Calculated properties

Ni4ScB4 (P42/nmc) by r2SCAN -> resistivity times mean free path along worst axis 12.1 ×10⁻¹⁶ Ω m²
In2ZnCl4 (P21) by r²SCAN+rVV10 -> energy above hull 7 meV/atom, cohesive energy 2.93 eV/atom, density 3.76 g/cm³
BaMg2Hf2O7 (I4/mmm) by r2SCAN -> electron effective mass 0.57 electron masses
AlPtNiSc (F-43m) by r2SCAN -> nearest neighbours (Ni–Al) 2.68 Å, nearest neighbours (Sc–Ni) 2.68 Å, nearest neighbours (Sc–Pt) 2.68 Å
CuTlNaCl6 (C2) by r²SCAN+rVV10 -> nearest neighbours (Cu–Cl) 2.31 Å, nearest neighbours (Tl–Cl) 2.50 Å, nearest neighbours (Na–Cl) 2.76 Å
Li2RbTeCl (I4mm) by r²SCAN+rVV10 -> volume 27.1 Å³ per atom
lithium hexafluorozirconate (P-31m) by r2SCAN -> nearest neighbours (Li–F) 2.01 Å, nearest neighbours (Zr–F) 2.02 Å
Pd8Mn2Ta (C2/m) by r2SCAN -> states at Fermi level with spin-orbit coupling 0.49 per eV per atom
VBi2Se4 (C2/m) by r²SCAN+rVV10 shifted to the HSE06 gap -> calculated onset above band gap 0.23 eV, onset of direct absorption at 10 per μm 1.88 eV, direct absorption at 589 nm 14 per μm, efficiency of an ideal solar cell 0.5 μm thick by direct absorption 27.4 %
In2PdRu (P4/mmm) by r2SCAN -> mean Bader charge (Ru) -0.64 e, mean Bader charge (Pd) -0.59 e, mean Bader charge (In) 0.61 e
Zn (P63/mmc) by r2SCAN -> formation energy 0.01 eV per atom
GaInZnTeSe3 (P1) by r²SCAN+rVV10 -> formation energy -0.66 eV per atom
Rb3AgCr2O8 (P-3m1) by r²SCAN shifted to the HSE06 gap -> refractive index at long wavelengths 1.96, electronic permittivity 3.83, refractive index at 589 nm 2.03, birefringence at long wavelengths 0.005, birefringence at 589 nm 0.003, Abbe number 17
Pt9MnSc2 (P4/mmm) by r2SCAN -> magnetisation 0.29 T, spin polarisation at Fermi level 9 %
Tl3La3NpS8 (R-3m) by r²SCAN+rVV10 -> calculated least direct gap 1.41 eV, calculated band gap with spin-orbit coupling 1.15 eV
ReSrO3 (C2/m) by r2SCAN -> electron density of states mass 2.0 m_e, effective density of conduction states at 300 K 7e+19 per cm³, distance to the next conduction band 1.03 eV, hole mass 2.7 m_e, hole density of states mass 4.2 m_e, effective density of valence states at 300 K 2.1e+20 per cm³